DFT results

AmCm3V4O16 (C222) by DFT-r2SCAN → mean Bader charge (Am) 2.23 e, mean Bader charge (Cm) 2.23 e, mean Bader charge (V) 2.26 e, mean Bader charge (O) -1.12 e
PuHfCl$_{6}$ (C2/m, monoclinic) by r2SCAN+rVV10 → formation energy -2.22 eV per atom
SrRhZnIn (R3m, rhombohedral) by DFT-r2SCAN → states at the Fermi level per eV per atom of its element (Sr 4d) 0.59, states at the Fermi level per eV per atom of its element (Rh 4d) 0.66, states at the Fermi level per eV per atom of its element (Zn 3d) 0.015, states at the Fermi level per eV per atom of its element (In 5s) 0.046, states at the Fermi level per eV per atom of its element (In 5p) 1.27
BaAc2MnS5 (I4/mcm) by r2SCAN+rVV10 → energy above hull 0.0 meV/atom, cohesive energy 5.45 eV/atom, density 5.76 g/cm³, formation energy with spin-orbit coupling -2.248 eV/atom
AuSbPo (C2/c, monoclinic) by r2SCAN+rVV10 → mean Bader basin volume (Au) 25.3 Å³, mean Bader basin volume (Sb) 27.0 Å³, mean Bader basin volume (Po) 32.5 Å³
CsHgF$_{4}$ (C2/c, monoclinic) by DFT-r2SCAN → electron mass (along b) 30 m_e
C$_{9}$H$_{12}$N$_{4}$O (P2$_{1}$, monoclinic) by DFT-HSE06 → calculated least direct gap 4.53 eV, calculated band gap with spin-orbit coupling 4.53 eV
ordered Sr$_{0.5}$Ca$_{0.5}$IrSi (P4mm, tetragonal) by DFT-r2SCAN → volume 22.0 Å³ per atom
TaCrPt$_{14}$ (P4/mmm, tetragonal) by DFT-r2SCAN → electrons per atom (filled shells, Ta 5d) 3.7, band centre from the Fermi level (filled shells, Ta 5d) -4.02 eV, electrons per atom (filled shells, Cr 3d) 4.9, band centre from the Fermi level (filled shells, Cr 3d) -2.13 eV, electrons per atom (filled shells, Pt 5d) 8.9, band centre from the Fermi level (filled shells, Pt 5d) -3.50 eV
Pr$_{5}$C$_{2}$Br$_{9}$ (P2$_{1}$/c, monoclinic) by r2SCAN+rVV10 → electrons per atom (filled shells, Pr 5d) 1.8, electrons per atom (filled shells, C 2p) 3.1, band centre from the valence band top (filled shells, C 2p) -2.94 eV, electrons per atom (filled shells, Br 4p) 5.4, band centre from the valence band top (filled shells, Br 4p) -3.99 eV
ordered W$_{0.5}$Mo$_{0.5}$Cr (Fm$\bar{3}$m, cubic) by DFT-r2SCAN → volume 13.6 Å³ per atom
ThCu$_{4}$Al$_{8}$ (I4/mmm, tetragonal) by DFT-r2SCAN → states at the Fermi level 0.36 per eV per atom